{"formula": "gaseous GaBr2I", "case": "name: dibromoiodogallium", "xc": "binary-encounter-Bethe (BEB) theory on Hartree-Fock orbitals with an ωB97M-V threshold", "remark": "not checked against measurements", "peak total electron-impact ionization cross section [Å²]": 15.1, "electron energy at the peak of the ionization cross section [eV]": 62}
{"formula": "gaseous Al(OEt)", "case": "name: ethoxoaluminium", "xc": "binary-encounter-Bethe (BEB) theory on Hartree-Fock orbitals with an ωB97M-V threshold", "remark": "not checked against measurements", "peak total electron-impact ionization cross section [Å²]": 9.99, "electron energy at the peak of the ionization cross section [eV]": 70}
{"formula": "gaseous P(O)H2", "case": "name: dihydridooxophosphorus", "xc": "binary-encounter-Bethe (BEB) theory on Hartree-Fock orbitals with an ωB97M-V threshold", "remark": "not checked against measurements", "peak total electron-impact ionization cross section [Å²]": 5.15, "electron energy at the peak of the ionization cross section [eV]": 78}
{"formula": "gaseous CF2BrI", "case": "name: bromodifluoroiodomethane", "xc": "binary-encounter-Bethe (BEB) theory on Hartree-Fock orbitals with an ωB97M-V threshold", "remark": "not checked against measurements", "peak total electron-impact ionization cross section [Å²]": 11.4, "electron energy at the peak of the ionization cross section [eV]": 74}
{"formula": "gaseous BH2(AsH3)", "case": "name: (arsine)dihydridoboron", "xc": "binary-encounter-Bethe (BEB) theory on Hartree-Fock orbitals with an ωB97M-V threshold", "remark": "not checked against measurements", "peak total electron-impact ionization cross section [Å²]": 8.27, "electron energy at the peak of the ionization cross section [eV]": 58}
{"formula": "gaseous HOBr", "case": "name: hypobromous acid", "xc": "binary-encounter-Bethe (BEB) theory on Hartree-Fock orbitals with an ωB97M-V threshold", "remark": "not checked against measurements", "peak total electron-impact ionization cross section [Å²]": 5.63, "electron energy at the peak of the ionization cross section [eV]": 75}
{"formula": "gaseous Be(OH)", "case": "name: hydroxoberyllium", "xc": "binary-encounter-Bethe (BEB) theory on Hartree-Fock orbitals with an ωB97M-V threshold", "remark": "not checked against measurements", "peak total electron-impact ionization cross section [Å²]": 3.82, "electron energy at the peak of the ionization cross section [eV]": 70}
{"formula": "gaseous Zr(SH)2", "case": "name: bis(sulfanyl)zirconium", "xc": "binary-encounter-Bethe (BEB) theory on Hartree-Fock orbitals with an ωB97M-V threshold", "remark": "not checked against measurements; Hartree-Fock's electronic state may differ from DFT's; a ground state's spin is unsure", "peak total electron-impact ionization cross section [Å²]": 13.5, "electron energy at the peak of the ionization cross section [eV]": 58}
{"formula": "gaseous GeCl3(NSi2H6)", "case": "name: trichloro(disilylamino)germane", "xc": "binary-encounter-Bethe (BEB) theory on Hartree-Fock orbitals with an ωB97M-V threshold", "remark": "not checked against measurements", "peak total electron-impact ionization cross section [Å²]": 20.7, "electron energy at the peak of the ionization cross section [eV]": 70}
{"formula": "gaseous MnO(OH)", "case": "name: hydroxooxomanganese", "xc": "binary-encounter-Bethe (BEB) theory on Hartree-Fock orbitals with an ωB97M-V threshold", "remark": "not checked against measurements; its ionization threshold is unsure; Hartree-Fock's electronic state may differ from DFT's; spin-contaminated", "peak total electron-impact ionization cross section [Å²]": 6.22, "electron energy at the peak of the ionization cross section [eV]": 102}
{"formula": "gaseous Hf(NMe2)3", "case": "name: tris(dimethylamido)hafnium", "xc": "binary-encounter-Bethe (BEB) theory on Hartree-Fock orbitals with an ωB97M-V threshold", "remark": "not checked against measurements; Hartree-Fock's electronic state may differ from DFT's", "peak total electron-impact ionization cross section [Å²]": 28.1, "electron energy at the peak of the ionization cross section [eV]": 74}
{"formula": "gaseous BCl2(OH)", "case": "name: dichloro(hydroxy)borane", "xc": "binary-encounter-Bethe (BEB) theory on Hartree-Fock orbitals with an ωB97M-V threshold", "remark": "not checked against measurements", "peak total electron-impact ionization cross section [Å²]": 9.00, "electron energy at the peak of the ionization cross section [eV]": 78}
{"formula": "gaseous GeMe3I", "case": "name: iodotrimethylgermane", "xc": "binary-encounter-Bethe (BEB) theory on Hartree-Fock orbitals with an ωB97M-V threshold", "remark": "not checked against measurements", "peak total electron-impact ionization cross section [Å²]": 17.7, "electron energy at the peak of the ionization cross section [eV]": 63}
{"formula": "gaseous WF2(OH)", "case": "name: difluoro(hydroxo)tungsten", "xc": "binary-encounter-Bethe (BEB) theory on Hartree-Fock orbitals with an ωB97M-V threshold", "remark": "not checked against measurements; Hartree-Fock's electronic state may differ from DFT's; a ground state's spin is unsure", "peak total electron-impact ionization cross section [Å²]": 8.23, "electron energy at the peak of the ionization cross section [eV]": 98}
{"formula": "gaseous AlClI", "case": "name: chloroiodoaluminium", "xc": "binary-encounter-Bethe (BEB) theory on Hartree-Fock orbitals with an ωB97M-V threshold", "remark": "not checked against measurements", "peak total electron-impact ionization cross section [Å²]": 11.4, "electron energy at the peak of the ionization cross section [eV]": 56}
{"formula": "gaseous BrF3", "case": "name: bromine trifluoride", "xc": "binary-encounter-Bethe (BEB) theory on Hartree-Fock orbitals with an ωB97M-V threshold", "remark": "not checked against measurements", "peak total electron-impact ionization cross section [Å²]": 6.02, "electron energy at the peak of the ionization cross section [eV]": 110}
{"formula": "gaseous POF2", "case": "name: difluorooxophosphorus", "xc": "binary-encounter-Bethe (BEB) theory on Hartree-Fock orbitals with an ωB97M-V threshold", "remark": "not checked against measurements", "peak total electron-impact ionization cross section [Å²]": 5.41, "electron energy at the peak of the ionization cross section [eV]": 109}
{"formula": "gaseous AsCl2(NHMe)", "case": "name: dichloro(methylamino)arsine", "xc": "binary-encounter-Bethe (BEB) theory on Hartree-Fock orbitals with an ωB97M-V threshold", "remark": "not checked against measurements", "peak total electron-impact ionization cross section [Å²]": 14.6, "electron energy at the peak of the ionization cross section [eV]": 71}
{"formula": "gaseous B(SiH3)3", "case": "name: tris(silyl)borane", "xc": "binary-encounter-Bethe (BEB) theory on Hartree-Fock orbitals with an ωB97M-V threshold", "remark": "not checked against measurements", "peak total electron-impact ionization cross section [Å²]": 15.4, "electron energy at the peak of the ionization cross section [eV]": 60}
{"formula": "gaseous RuI(CO)", "case": "name: carbonyliodoruthenium", "xc": "binary-encounter-Bethe (BEB) theory on Hartree-Fock orbitals with an ωB97M-V threshold", "remark": "not checked against measurements; Hartree-Fock's electronic state may differ from DFT's; a ground state's spin is unsure", "peak total electron-impact ionization cross section [Å²]": 13.0, "electron energy at the peak of the ionization cross section [eV]": 66}
{"formula": "gaseous V(OiPr)2", "case": "name: diisopropoxovanadium", "xc": "binary-encounter-Bethe (BEB) theory on Hartree-Fock orbitals with an ωB97M-V threshold", "remark": "not checked against measurements; Hartree-Fock's electronic state may differ from DFT's", "peak total electron-impact ionization cross section [Å²]": 22.2, "electron energy at the peak of the ionization cross section [eV]": 82}
{"formula": "gaseous MoPhCl5", "case": "name: pentachloro(phenyl)molybdenum", "xc": "binary-encounter-Bethe (BEB) theory on Hartree-Fock orbitals with an ωB97M-V threshold", "remark": "not checked against measurements; Hartree-Fock's electronic state may differ from DFT's", "peak total electron-impact ionization cross section [Å²]": 30.6, "electron energy at the peak of the ionization cross section [eV]": 74}
{"formula": "gaseous SeCl(NHMe)", "case": "name: chloro(methylamido)selenium", "xc": "binary-encounter-Bethe (BEB) theory on Hartree-Fock orbitals with an ωB97M-V threshold", "remark": "not checked against measurements", "peak total electron-impact ionization cross section [Å²]": 12.1, "electron energy at the peak of the ionization cross section [eV]": 70}
{"formula": "gaseous PdS", "case": "name: palladium monosulfide", "xc": "binary-encounter-Bethe (BEB) theory on Hartree-Fock orbitals with an ωB97M-V threshold", "remark": "not checked against measurements; Hartree-Fock's electronic state may differ from DFT's", "peak total electron-impact ionization cross section [Å²]": 9.21, "electron energy at the peak of the ionization cross section [eV]": 68}
{"formula": "gaseous TaF5(PMe3)", "case": "name: pentafluoro(trimethylphosphine)tantalum", "xc": "binary-encounter-Bethe (BEB) theory on Hartree-Fock orbitals with an ωB97M-V threshold", "remark": "not checked against measurements; Hartree-Fock's electronic state may differ from DFT's", "peak total electron-impact ionization cross section [Å²]": 18.2, "electron energy at the peak of the ionization cross section [eV]": 97}
{"formula": "gaseous Co(CO)2(NO)(OH2)", "case": "name: aquadicarbonyl(nitrosyl)cobalt", "xc": "binary-encounter-Bethe (BEB) theory on Hartree-Fock orbitals with an ωB97M-V threshold", "remark": "not checked against measurements; its ionization threshold is unsure; Hartree-Fock's electronic state may differ from DFT's; spin-contaminated", "peak total electron-impact ionization cross section [Å²]": 12.5, "electron energy at the peak of the ionization cross section [eV]": 106}
{"formula": "gaseous TaF3", "case": "name: tantalum trifluoride", "xc": "binary-encounter-Bethe (BEB) theory on Hartree-Fock orbitals with an ωB97M-V threshold", "remark": "not checked against measurements; Hartree-Fock's electronic state may differ from DFT's", "peak total electron-impact ionization cross section [Å²]": 6.88, "electron energy at the peak of the ionization cross section [eV]": 101}
{"formula": "gaseous TeF", "case": "name: tellurium monofluoride", "xc": "binary-encounter-Bethe (BEB) theory on Hartree-Fock orbitals with an ωB97M-V threshold", "remark": "not checked against measurements", "peak total electron-impact ionization cross section [Å²]": 5.54, "electron energy at the peak of the ionization cross section [eV]": 67}
{"formula": "gaseous MoCl3(NMe2)", "case": "name: trichloro(dimethylamido)molybdenum", "xc": "binary-encounter-Bethe (BEB) theory on Hartree-Fock orbitals with an ωB97M-V threshold", "remark": "not checked against measurements; Hartree-Fock's electronic state may differ from DFT's", "peak total electron-impact ionization cross section [Å²]": 20.3, "electron energy at the peak of the ionization cross section [eV]": 75}
{"formula": "gaseous SiMe2(NMe2)2", "case": "name: bis(dimethylamino)dimethylsilane", "xc": "binary-encounter-Bethe (BEB) theory on Hartree-Fock orbitals with an ωB97M-V threshold", "remark": "not checked against measurements", "peak total electron-impact ionization cross section [Å²]": 24.3, "electron energy at the peak of the ionization cross section [eV]": 74}
{"formula": "gaseous SiF(OMe)3", "case": "name: fluorotrimethoxysilane", "xc": "binary-encounter-Bethe (BEB) theory on Hartree-Fock orbitals with an ωB97M-V threshold", "remark": "not checked against measurements", "peak total electron-impact ionization cross section [Å²]": 15.5, "electron energy at the peak of the ionization cross section [eV]": 91}
{"formula": "gaseous CoCl2(OH2)", "case": "name: aquadichlorocobalt", "xc": "binary-encounter-Bethe (BEB) theory on Hartree-Fock orbitals with an ωB97M-V threshold", "remark": "not checked against measurements; Hartree-Fock's electronic state may differ from DFT's", "peak total electron-impact ionization cross section [Å²]": 11.7, "electron energy at the peak of the ionization cross section [eV]": 76}